compound  space group  case  method  result  experiment
Sr5CaSn2Se4S4  Cm  -  r2SCAN+rVV10  density 4.33 g/cm³; energy above competing phases 25 meV/atom; cohesive energy 4.56 eV/atom  -
RuMo2Te4  P-1  -  r2SCAN+rVV10  density 7.54 g/cm³; energy above competing phases -31 meV/atom; cohesive energy 4.43 eV/atom  -
LiSc2InS4  R-3m  -  r2SCAN  density 3.48 g/cm³; energy above competing phases 26 meV/atom; cohesive energy 4.74 eV/atom  -
ThPo₇O₁₆  Fm-3m  -  r2SCAN  density 9.89 g/cm³; energy above competing phases 69 meV/atom; cohesive energy 4.18 eV/atom  -
Sr₃AlO₄Cl  P4/ncc  NM calculation  r2SCAN  density 4.30 g/cm³; cohesive energy 5.38 eV/atom  -
tetragonal zircon bismuth vanadate  -  -  r2SCAN+U  density 6.26 g/cm³; energy above competing phases -56 meV/atom  density 6.25 g/cm³ (dreyerite, X-ray)
La₂AsI₂  R-3m  -  vdW-DF3-opt2  density 5.66 g/cm³; energy above competing phases -34 meV/atom; states at Fermi level 0.38 per eV per atom  -
CaSiTeO₆  P312  -  r2SCAN  density 4.55 g/cm³; energy above competing phases 10 meV/atom; cohesive energy 5.20 eV/atom  -
W2B  P42/mnm  -  r2SCAN  density 15.72 g/cm³; energy above competing phases 417 meV/atom; cohesive energy 7.22 eV/atom; states at Fermi level 0.56 per eV per atom  W2B (tetragonal, I4/mcm): density 17.09 g/cm³ (theoretical (X-ray) density)
Fe2PdPt  P4/mmm  -  r2SCAN  density 12.43 g/cm³; energy above competing phases 1 meV/atom; cohesive energy 5.02 eV/atom; states at Fermi level 0.61 per eV per atom  -
Tb₄HfAl₁₅ intermetallic  R-3m  -  r2SCAN  density 5.42 g/cm³; energy above competing phases 38 meV/atom; states at Fermi level 0.26 per eV per atom  -
potassium manganese oxide KMn₄O₈  Cm  -  r2SCAN  density 4.64 g/cm³; energy above competing phases -5 meV/atom; cohesive energy 4.90 eV/atom  -